Formula	Case	Method	Remark	Result
hydroxylated α-cristobalite SiO2(101) (single silanols, 4.9 OH/nm²)	band of the symmetric C-H stretch of CH3 bonded to C (3 modes per cell) at the reacting site after the step O-H* + Hf(OEt)4 → O-Hf(OEt)3* + EtOH, 1.6 nm² surface cell	PBEsol	such values missed their lab check in r2SCAN+rVV10; the product may have lower forms	intensity-weighted average harmonic wavenumber 2950 cm⁻¹
bare m-HfO2(001) surface	ordered monolayer of the phosphonic acid C6H2F5O3P (R-PO(OH)2 → RPO3H* + H*, R = pentafluorophenyl, H* on a surface anion), surface density 3.79 molecules per nm², 2 in each cell	r²SCAN+rVV10 on rev-vdW-DF2 geometries	not checked against measurements; the surface may rebuild to a lower form; protons moved, so the layer isn't quite the equation's product; includes a rearrangement of the surface	reaction energy per molecule relative to the uncoated surface and gas-phase molecules (negative = favorable) -4.19 eV